Simulation summary

Crystal & Space group & Case & Theory & Remark & E$_{surf}$ [J m⁻²] & expt. \\
\hline
CuAl2-type Ta$_{2}$Ni & - & (101) slab, t$_{film}$ = 5.8 Å & PBE & - & 2.7 & - \\
rhombohedral In$_{2}$Ga$_{2}$AlAs$_{5}$ & R3m & (11-20) slab, t$_{film}$ = 8.3 Å & SevenNet-0 (machine-learned potential) & - & 0.4 & - \\
rhombohedral PbCdS$_{2}$ & R-3m & (11-20) slab, t$_{film}$ = 8.0 Å & PBEsol & - & 0.4 & - \\
hcp terbium metal & P6$_{3}$/mmc & (0001) slab, t$_{film}$ = 5.6 Å & PBEsol & - & 1.0 & - \\
2H-AgCoO2 & P63/mmc & (11-20) surface, 5.7 Å film & PBEsol & - & 1.5 & - \\
hexagonal WCu$_{5}$ & P6$_{3}$22 & (10-10) slab, t$_{film}$ = 3.9 Å & MACE-MPA-0 (machine-learned potential) & - & 1.8 & - \\
hcp nickel & P6$_{3}$/mmc & (10-10) slab, t$_{film}$ = 17.2 Å & EAM (force field) & - & 1.8 & Ni (Fm-3m): mean surface energy = 2.28 J/m² (solid-vapor surface) \\
In2PAs & R3m & (11-20) surface, 4.3 Å film & PW91 & doubtful: it includes the strain energy of another functional's geometry & 0.4 & - \\
CuPt-type InAlP$_{2}$ & - & (11-20) slab, t$_{film}$ = 8.1 Å & MACE-MPA-0+D3(BJ) (machine-learned potential) & - & 0.9 & - \\
TiVCN & P4/mmm & (110) surface, 4.1 Å film & PBEsol & - & 1.7 & - \\
antifluorite rubidium sulphide & - & (111) slab, t$_{film}$ = 9.0 Å & PBE+D4 & doubtful: it includes the strain energy of another functional's geometry & 0.2 & - \\
C54 titanium digermanide & - & (100) slab, t$_{film}$ = 5.0 Å & optB88-vdW & doubtful: it includes the strain energy of another functional's geometry & 1.4 & - \\
tetragonal AgNiIn & I4mm & (100) slab, t$_{film}$ = 6.3 Å & RPBE & - & 0.7 & - \\
Cs₂PdI₆ (100) & I4/mmm & 18.5-Å-thick slab & r2SCAN & - & 0.1 & - \\
orthorhombic InGaN$_{2}$ & Pmc2$_{1}$ & (010) slab, t$_{film}$ = 5.8 Å & PBE+D3 & doubtful: it includes the strain energy of another functional's geometry & 1.6 & - \\
cubic niobium metal & Im-3m & (110) slab, t$_{film}$ = 9.2 Å & LDA & - & 2.4 & Nb (Im-3m): mean surface energy = 2.1 J/m² (high temperature, printed temperature unit doubtful) \\